First-principles data

- Ag4CuAl2F12 (space group P-1): r2SCAN+rVV10 (remark: the magnetic order is undecided) largest atomic moment 0.79 μB, magnetisation 0.00 T, lead of parallel spins over the best other order 0.0 meV per magnetic atom
- NaMg23ON7F24 (space group P4mm): r2SCAN+rVV10 density 3.23 g/cm³, energy above competing phases 27 meV/atom, cohesive energy 4.69 eV/atom
- WMo3N4 (space group P6_3mc), (10-10) facet: GGA-PBEsol surface energy 2.1 J/m2
- Li2MnTe2 (space group P-3m1): HSE theoretical least direct gap 2.82 eV
- α-PbO2: HSE theoretical band gap 0.3 eV [expt.: PbO2 (β, P42/mnm): optical gap = 1.7 eV]
- monoclinic Ba2TiO4: r²SCAN density 5.16 g/cm³, energy above competing phases -22 meV/atom, cohesive energy 6.15 eV/atom [expt.: density = 5.3 g/cm³ (pycnometric)]
- IrCu17P9 (space group I-4m2): r²SCAN magnetic moment 0.0 μB/atom
- LaNbO3 (space group Pnma), (001) facet: r²SCAN work function 3.1 eV
- Ag4Hg4V3O12(AsO4) (space group P2): HSE theoretical band gap with spin-orbit coupling 2.54 eV
- LiSi6N4 (space group Cc): r2SCANh theoretical band gap 1.4 eV
- CdSn2O2(PO4)2 (space group P21/c): r2SCAN+rVV10 formation energy -2.1 eV/atom
- Ti3C2S2 (space group R-3m): r²SCAN volume 14 Å³/atom
- beta-PbO: the study of doping limits (r2SCAN+rVV10, against HSE06's band edges) p-type doping limit above the valence-band top 0.65 eV, n-type doping limit below the conduction-band bottom -0.04 eV
- RbTaO3 (space group Pm-3m): r²SCAN formation energy -2.8 eV/atom
- In2GaAs3 (space group I-4m2): the study of doping limits (r2SCAN, against HSE06's band edges) p-type doping limit above the valence-band top -0.68 eV, n-type doping limit below the conduction-band bottom -1.03 eV
- Ti3V2Si3 (space group P63/mcm): r²SCAN largest atomic moment 0.73 μB, magnetisation 0.00 T, size of the spin polarisation at Fermi level 0.00 %, lead of parallel spins over the best other order -16 meV per magnetic atom
- TlAg8V7F48 (space group P21/m): r²SCAN (remark: the magnetic order is undecided) magnetic moment 0.0 μB/atom
- Ba16TiOsW6O40 (space group P1), (110) facet: r²SCAN surface energy 0.6 J/m2
- InSn2Te2Br (space group Cmcm): r2SCAN+rVV10 volume 31 Å³/atom
- TiVB3 (space group Cmcm), (111) facet: GGA-PBEsol work function 4.5 eV
- Y3BiO6 (space group Ia-3): GGA-PBEsol density 6.24 g/cm³, energy above competing phases 20 meV/atom
- Na2AgSb (space group Cmcm), (110) facet: r2SCAN+rVV10 surface energy 0.5 J/m2
- pyrochlore Dy2Ti2O7, (111) facet: r²SCAN (remark: may be polar) surface energy 1.5 J/m2
- Nb5MoSb4Te10 (space group Fmm2), point defect H(i): r2SCAN+rVV10 binding energy of one added H atom -0.81 eV, volume that one added H atom takes up 2.9 Å³, change of the cell's net moment with one H atom added -0.99 μB